Calculated properties

Within optPBE-vdW, CaAl2Sb (P4/mmm) is found to have an electronic DOS in a window of about ±0.2 eV centered on the Fermi energy of 0.485 states/eV per atom.
orthorhombic Sr<sub>4</sub>AuZn<sub>3</sub> (Pmm2) was studied in vdW-DF-C09, where its electronic DOS in a window of about ±0.2 eV centered on the Fermi energy equals 0.746 states/eV per atom.
rhombohedral Hf<sub>3</sub>Zr<sub>3</sub>PtCu (R3) was studied in r²SCAN+rVV10, where its electronic DOS in a window of about ±0.2 eV centered on the Fermi energy equals 1.069 states/eV per atom.
tetragonal Pt<sub>2</sub>CoAl<sub>3</sub> (P4/mmm) was studied in r²SCAN, where its electronic DOS in a window of about ±0.2 eV centered on the Fermi energy equals 0.459 states/eV per atom, its Voigt–Reuss–Hill shear modulus equals 77.36 GPa, its Hill-averaged Young's modulus equals 206.2 GPa, its second-order elastic constant C<sub>11</sub> equals 313.8 GPa, its second-order elastic constant C<sub>12</sub> equals 125.3 GPa and its second-order elastic constant C<sub>13</sub> equals 180.0 GPa.
Within optB86b-vdW, tetragonal MnRh<sub>2</sub>In (P4/mmm) (-2% biaxial strain in the (001) plane) is found to have an electronic DOS in a window of about ±0.2 eV centered on the Fermi energy of 0.630 states/eV per atom, an average Fermi velocity of 2.630 10⁵ m/s, a spin polarization near the Fermi level of 70.48 %, a max. atomic spin moment m<sub>s</sub> of 3.467 Bohr magnetons, a strain energy of 8.705 meV per atom and an avg. in-plane stress (+ = tension) of -4.275 GPa.
Within MS-PBEl, NiAs-type PtSn (P63/mmc) (+3.6% shear strain between [11-20] and [1-100]) is found to have an electronic DOS in a window of about ±0.2 eV centered on the Fermi energy of 0.351 states/eV per atom, an average Fermi velocity of 10.08 10⁵ m/s, a strain energy of 1.416 meV per atom and a tangential stress of 1.018 GPa.
Within AM05, V2Pt3 (Cmcm) (on the lattice of V2Ni3) is found to have an electronic DOS in a window of about ±0.2 eV centered on the Fermi energy of 0.702 states/eV per atom.
tetragonal Mo<sub>2</sub>RuCo (P4/mmm) was studied in v2-sregTM, where its electronic DOS in a window of about ±0.2 eV centered on the Fermi energy equals 0.863 states/eV per atom and its average Fermi velocity equals 5.100 10⁵ m/s.
hexagonal Sr<sub>2</sub>NiCu (P6<sub>3</sub>/mmc) was studied in WC, where its electronic DOS in a window of about ±0.2 eV centered on the Fermi energy equals 0.708 states/eV per atom.
orthorhombic Sr<sub>2</sub>CoO<sub>3</sub>H (Immm) was studied in PBEsol, where its electronic DOS in a window of about ±0.2 eV centered on the Fermi energy equals 0.318 states/eV per atom, its spin polarization near the Fermi level equals -61.58 %, its Voigt–Reuss–Hill shear modulus equals 75.84 GPa, its Hill-averaged Young's modulus equals 189.6 GPa, its max. atomic spin moment m<sub>s</sub> equals 0.885 Bohr magnetons and its polycrystalline Poisson's ratio ν (Hill average) equals 0.250.
Within r²SCAN, monoclinic Ti<sub>3</sub>Nb<sub>2</sub>Cr<sub>2</sub> (C2/m) (on the lattice of Ti3Nb2Mo2) is found to have an electronic DOS in a window of about ±0.2 eV centered on the Fermi energy of 1.406 states/eV per atom.
trigonal RuCu<sub>2</sub> (P-3m1) was studied in r²SCAN, where its electronic DOS in a window of about ±0.2 eV centered on the Fermi energy equals 0.794 states/eV per atom and its average Fermi velocity equals 4.519 10⁵ m/s.
PdNi2CuIn2 (Cmmm) was studied in PBEsol, where its electronic DOS in a window of about ±0.2 eV centered on the Fermi energy equals 0.695 states/eV per atom.
Within PBEsol+SOC, cubic Li<sub>7</sub>Cu (Fm-3m) is found to have an electronic DOS in a window of about ±0.2 eV centered on the Fermi energy of 0.440 states/eV per atom.
Within r²SCAN, γ-TiAl (P4/mmm) (+2.25% uniaxial strain along [110]) is found to have an electronic DOS in a window of about ±0.2 eV centered on the Fermi energy of 0.822 states/eV per atom, an average Fermi velocity of 3.982 10⁵ m/s, a strain energy of 3.443 meV per atom and a stress along the uniaxial loading direction (positive for tension) of 3.277 GPa.
Within PBEsol+SOC, tetragonal Co<sub>3</sub>Mo<sub>2</sub>Al (P4/mmm) (on the lattice of Ti3Mo2Al) is found to have an electronic DOS in a window of about ±0.2 eV centered on the Fermi energy of 1.171 states/eV per atom, a max. atomic spin moment m<sub>s</sub> of 1.651 Bohr magnetons and a maximum on-site orbital magnetic moment (absolute value) of 0.105 Bohr magnetons.
Within r²SCAN, tetragonal VNi<sub>7</sub>Ge<sub>2</sub> (I4/mmm) (at 6 GPa) is found to have an electronic DOS in a window of about ±0.2 eV centered on the Fermi energy of 0.422 states/eV per atom.
Within HSE06, Sr2LaSnO (P4/mmm) is found to have an electronic DOS in a window of about ±0.2 eV centered on the Fermi energy of 0.425 states/eV per atom.
Within SCAN, tetragonal Zr<sub>2</sub>PtPd<sub>3</sub>Si<sub>4</sub> (P-4m2) is found to have an electronic DOS in a window of about ±0.2 eV centered on the Fermi energy of 0.384 states/eV per atom.
tetragonal Ti<sub>3</sub>NbCu<sub>2</sub> (P4/mmm) was studied in HSE06, where its electronic DOS in a window of about ±0.2 eV centered on the Fermi energy equals 0.790 states/eV per atom.
tetragonal YRh<sub>2</sub>B<sub>2</sub>C (I4/mmm) (at 5 GPa) was studied in r²SCAN, where its electronic DOS in a window of about ±0.2 eV centered on the Fermi energy equals 0.315 states/eV per atom.
Within HSE06, cubic Hf<sub>6</sub>InBi (Pm-3) is found to have an electronic DOS in a window of about ±0.2 eV centered on the Fermi energy of 0.815 states/eV per atom.
Within PBEsol, hexagonal MoAl<sub>3</sub> (P6<sub>3</sub>/mmc) is found to have an electronic DOS in a window of about ±0.2 eV centered on the Fermi energy of 0.706 states/eV per atom.
tetragonal Ca<sub>2</sub>Ir<sub>4</sub>ZnSi<sub>3</sub> (P-4m2) was studied in HSE06, where its electronic DOS in a window of about ±0.2 eV centered on the Fermi energy equals 0.248 states/eV per atom, its Voigt–Reuss–Hill shear modulus equals 59.63 GPa, its Hill-averaged Young's modulus equals 159.4 GPa, its second-order elastic constant C<sub>11</sub> equals 247.3 GPa, its second-order elastic constant C<sub>12</sub> equals 109.0 GPa and its second-order elastic constant C<sub>13</sub> equals 129.4 GPa.